Computed values

formula  space group  case  method  remark  result
Pca2₁ HfO₂ with Gd on 3.12% and Ta on 3.12% of the cation sites  -  no applied stress, random alloy modelled by one Hf₃₀GdTaO₆₄ SQS, single-domain, axis convention: 1 the longest axis, 3 parallel to P on the fluorite-referenced branch  HSE06  not checked against measurements  C11 365 GPa; C22 417 GPa; C33 406 GPa; C23 132 GPa; C13 103 GPa; C12 140 GPa
α-cristobalite SiO₂(101) surface with 4.9 single silanol groups per nm²  -  band of the C-C stretch of CH3 bonded to C (mixed with the rock of CH3 bonded to C; 2 modes per cell) at the reacting site after the step O-H* + Mo(NtBu)2(NMe2)2 → O-Mo(NtBu)2(NMe2)* + HNMe2, in-plane cell area of 1.6 nm²  r2SCAN+rVV10  such values missed their lab check in r2SCAN+rVV10; the product may have lower forms  lowest harmonic frequency in the band 812 1/cm; ν̃_harm of the band's highest-wavenumber component 816 1/cm
zinc-blende GaAs  F-43m  Se on As's site, charge +1, no free-carrier scattering, 1e20 defects/cm³  PBEsol (partly with r2SCAN force constants) + T-matrix and Boltzmann transport  the same calculation in r2SCAN missed its lab check on dopants that give free carriers  mean phonon-defect scattering rate at 0.5 THz (mass perturbation only) 4.6e-05 ns⁻¹; mean phonon-defect scattering rate at 1 THz (mass perturbation only) 0.00093 ns⁻¹; mean phonon-defect scattering rate at 1.5 THz (mass perturbation only) 0.0085 ns⁻¹; mean phonon-defect scattering rate at 2 THz (mass perturbation only) 0.059 ns⁻¹; mean phonon-defect scattering rate at 3 THz (mass perturbation only) 0.070 ns⁻¹; mean phonon-defect scattering rate at 4 THz (mass perturbation only) 0.030 ns⁻¹
aqueous cleavage of the Si-O bond of Si(OH)-O at a corner of the cube Si8O12, whose other corners bear H (a cluster model of SiO2) by H3PO4  -  3 extra explicit H2O, [etchant] = 1 M, associative pathway  ωB97M-V/SMD//B3LYP-D4  this method missed its lab check  Gibbs energy of activation at 25 °C taken as the largest increase from the reactants or any preceding minimum 81.2 kJ/mol; log10 of the Eyring rate constant per bond (s⁻¹) at 25 °C and 1 M etchant -1.4; log_10 of the per-bond second-order Eyring rate constant (M⁻¹ s⁻¹) at 25 °C in the dilute limit -1.4
bare NiAl(110) surface  -  surface Ni atom (bonded to 6 Al and 4 Ni, and to W of the adsorbate; 0.2 Å below the adsorbate-free surface's top heavy atom) beside intact adsorbed WCl5, coverage 1.08 × 10¹⁴ cm⁻²  PBEsol ΔSCF on r2SCAN+rVV10 geometries  its lab check passed, but had no case like this  Ni 2p3/2 core-level binding energy (CLBE, Fermi-level reference, aligned to one measured peak) 852.98 eV; binding energy offset of the nickel 2p3/2 photoemission peak from the substrate's own peak 0.11 eV
the gas-phase reaction Mo(CO)5(PF3) → Mo(CO)5 + PF3  -  -  a collision-limit estimate on ωB97M-V//PBE0-D3(BJ)  not checked against measurements  log10 k_∞ (s⁻¹), upper bound, 200 °C 0.7; log10 k_∞ (s⁻¹), upper bound, 300 °C 3.7; log10 k_∞ (s⁻¹), upper bound, 400 °C 5.8
surface reaction CCN* → C2* + N* on the Al-terminated γ-TiAl(110) surface  -  -  RPBE//rev-vdW-DF2  -  barrier height from the adsorbed reactant to the transition state 0.57 eV
the gas-phase dissociative ionization e⁻ + SnMe2(OMe) → SnMe2 + OCH3⁺ (rearranged) + 2 e⁻  -  -  B2GP-PLYP-D3(BJ)//ωB97X-D3(BJ)  not checked against measurements  reaction threshold energy from thermochemistry at 0 K 9.41 eV
free-standing SnO monolayer with O at the Sn site  -  -  HSE06  the same atoms are lower as another defect; such sites, shapes and spins missed their lab check  M_tot (spin only, q = +1) 1 μ_B; M_tot (spin only, q = 0) 0.0 μ_B; M_tot (spin only, q = -1) 1 μ_B; M_tot (spin only, q = -2) 0.0 μ_B
perovskite SrHfO3 with 2 interstitial H and 1 Sr vacancy in 8 formula units  -  lowest arrangement found, stress-free, space group Pm  r2SCAN+rVV10  not checked against measurements  effective number of nearest neighbors around Hf 5.9; Δr_max(Hf) from the ideal site 0.10 Å; Δr_max(O) from the ideal site 0.58 Å; average H–ligand bond length 0.969 Å; length of the shortest bond to any hydrogen atom 0.969 Å; effective number of nearest neighbors around H 1
gas-phase dissociative electron attachment e⁻ + Nb(NtBu)H2 → Nb(NtBu)H + H⁻  -  -  CCSD(T)//ωB97X-D3(BJ)  not checked against measurements; some of this molecule's thresholds have a large triples correction  reaction threshold energy from thermochemistry at 0 K 2.30 eV
an isolated pair of neutral V and Mn atoms  -  lowest electronic state found, classical scattering by the repulsive part of the potential, by centre-of-mass energy  scalar-relativistic r2SCAN  not checked against measurements  σ_MT(E = 100 eV) 2.74 Å²; σ_MT(E = 300 eV) 1.75 Å²; σ_MT(E = 1000 eV) 0.987 Å²; σ_MT(E = 3000 eV) 0.499 Å²
α-Al₂O₃  -  Sn_Al, μ_i = μ_i(pure element) for every species  HSE06  not checked against measurements  defect formation energy at mid-gap 5.98 eV; most stable charge state with the Fermi level at midgap 1 e; formation energy (charge +1, Fermi level at VBM) 1.92 eV; formation energy (charge -1, Fermi level at VBM) 13.56 eV
Si(100)-(2×1):H with one H on each dimer atom  -  etch step (*O)(*Si)(*SiH)SiF + HF(g) → (*O)(*SiH)SiF2 + *SiH (HF breaking the Si-Si back bond; O inserted in one of its back bonds), surface area of 1.18 nm² per cell  rev-vdW-DF2//r2SCAN+rVV10  r2SCAN+rVV10 missed its lab check on barriers  ΔE‡ relative to the adsorbed state 1.57 eV; transition-state energy relative to the separated reactants 1.20 eV; transition-state energy relative to the final state, E_TS − E_FS 2.58 eV
gas-phase reaction Sb(NEt2)3 → SbH(NEt2)2 + EtN=CHMe  -  -  transition-state theory on CCSD(T)//PBE0-D3(BJ)  not checked against measurements  log10 of the high-pressure-limit unimolecular rate constant k∞ in s⁻¹ at 200 °C -14.8; log10 of the high-pressure-limit unimolecular rate constant k∞ in s⁻¹ at 300 °C -9.9; log10 of the high-pressure-limit unimolecular rate constant k∞ in s⁻¹ at 400 °C -6.4
polar orthorhombic (Pca21) ZrO2 with La on 6.25% of the cation sites, Si on 3.12% of the cation sites and compensating vacancies on 1.56% of the O sites  -  stress-free, one quasi-random Zr29La2SiO63 cell  HSE06 on r2SCAN+rVV10 geometries  not checked against measurements  calculated band-gap energy (counting any defect levels) 5.24 eV
gas-phase reaction Hf(NHtBu)4 → Hf(NH2)(NHtBu)3 + Me2C=CH2  -  -  r2SCAN-D4//PBE0-D3(BJ)  not checked against measurements  heat of reaction at 298 K (ΔH, negative if exothermic) 64.4 kJ/mol
amorphous In-Ga-Zn oxide (In:Ga:Zn = 1:3:6)  -  O atom (neighbours Ga at 1.82 Å (which has 4 O), Ga at 1.84 Å (4 O), Zn at 2.12 Å (4 O); 2.24 Å from the defect) at an O vacancy (charge +2; the missing O was bonded to 1 Ga and 3 Zn; nearest metals Zn at 1.9 Å, Zn at 2.4 Å, Ga at 2.8 Å, Zn at 3.0 Å and Zn at 3.1 Å)  r²SCAN  not checked against measurements; a learned potential made the glass; without the cell's charged background, about 0.2 eV higher per unit of positive charge; with the core hole its sign may differ  initial-state chemical shift of the O 1s binding energy from its mean in the defect-free film 0.42 eV; defect-induced initial-state shift in the O 1s binding energy of the same atom 0.60 eV
MoSi₂(101̄1) surface reaction Si₃H₈* → SiH₃SiH₂SiH₂* + H* (hexagonal crystal structure, Si-terminated slab)  -  -  rev-vdW-DF2  not checked against measurements; a bond is so stretched that an adsorbate may be little more than its pieces  reaction energy with each species adsorbed separately -1.23 eV
gaseous tris(acetylacetonato)cobalt (Co(acac)3)  -  Co atom (bonded to 6 O), isolated molecular species  RPBE ΔSCF on r2SCAN+rVV10 geometries  functionals disagree widely; less sure for a transition metal in a compound  core-level Co 2p3/2 binding-energy shift (relative to Co bonded to 7 C in gaseous CoCp(CO)2) -0.26 eV
β-Ga2O3  C2/m  vacancy of O, on the O site with 4 Ga neighbours at a mean 2.01 Å, net spin 0 μB at charge +2 and 1 μB at charge +1, in a metastable form at charge +1  HISS  one charge is never the lowest (negative U); from an extrapolated curve; such barriers missed their lab check, and real ones can be far lower  E_b,n (classical, CC diagram, q = +2 before capture) 0.03 eV; Marcus barrier for conduction-band electron capture by the +2 charge state 0.05 eV
CH3CH2OH adsorbed on Ir(111)  -  -  detailed balance with unit sticking on r2SCAN+rVV10//rev-vdW-DF2  the same calculation in rev-vdW-DF2 missed its lab check on binding energies  common logarithm of the desorption rate coefficient k_des in s⁻¹ at 200 °C 6.6; common logarithm of the desorption rate coefficient k_des in s⁻¹ at 300 °C 8.2; common logarithm of the desorption rate coefficient k_des in s⁻¹ at 400 °C 9.4
RhH(PF₃)₃* → Rh(PF₃)₃* + H* on Al/Rh-terminated RhAl(110)  -  -  harmonic transition-state theory on optB88-vdW//rev-vdW-DF2  the same calculation in rev-vdW-DF2 missed its lab check on barriers  base-10 logarithm of the forward reaction rate constant in s⁻¹ at 200 °C 12.3; base-10 logarithm of the forward reaction rate constant in s⁻¹ at 300 °C 12.4; base-10 logarithm of the forward reaction rate constant in s⁻¹ at 400 °C 12.6; log10 of the site-normalized backward rate constant in s⁻¹ at unit coverages, 300 °C 10.6
gas-phase dissociative ionization e⁻ + AsH2(OSiMe3) → AsH2⁺ + OSiMe3 + 2 e⁻  -  -  B2GP-PLYP-D3(BJ)//ωB97X-D3(BJ)  not checked against measurements  reaction threshold energy from thermochemistry at 0 K 12.85 eV